formula  symmetry  theory  E_coh with spin-orbit coupling [eV atom⁻¹]  observed
RuOsP4  P2/m  r2SCAN  5.21  -
Rb₃OsO₅  Cmcm, #63  r2SCAN  4.27  -
KHf2N3  Cmcm  r2SCAN  6.00  -
K3NaOsO6  R-3c  r2SCAN  4.17  -
Li₃TaS₄  P4̄3m, #215  r2SCAN+rVV10  4.41  -
HfZrS₄  C2/m, #12  r2SCAN+rVV10  5.86  -
Na₇Ta(SO₄)₆  R3̄, #148  r2SCAN  4.59  -
La₃Pt₂  R3̄m, #166  r2SCAN+rVV10  5.62  -
K₂WO₄  C2/m, #12  r2SCAN  5.32  -
wadeite-type K₂HfSi₃O₉  -  r2SCAN  6.23  -
K₃PtO₂  Pnnm, #58  r2SCAN  3.32  -
PtO₂N₂  R3̄m, #166  r2SCAN+rVV10  4.54  -
CuRuTaO₆  P4₂nm, #102  r2SCAN  5.58  -
Li₄Hf₃S₈  R3̄m, #166  r2SCAN  4.91  -
Li₃Ca₂TaO₆  C2/m, #12  r2SCAN  5.63  -
PtVS₄  P1, #1  r2SCAN+rVV10  4.46  -
K2NaIrH6  Fm-3m  r2SCAN  2.78  -
RbCu₂HfCl₈  P1̄, #2  r2SCAN+rVV10  3.75  -
Rb₂PtCl₆  Fm3̄m, #225  r2SCAN+rVV10  3.22  -
K₄PtO₄  C2/m, #12  r2SCAN  3.50  -
Ta₂Ni₃Ru₃  Pmmm, #47  r2SCAN  6.18  -
PtS₂  R3̄m, #166  r2SCAN+rVV10  4.31  PtS2 (P-3m1): cohesive energy 4.25 eV per atom (heats of formation)
NaMgIrO₄  Imma, #74  r2SCAN  4.61  -
NaOsCl5  C2/c  r2SCAN+rVV10  3.29  -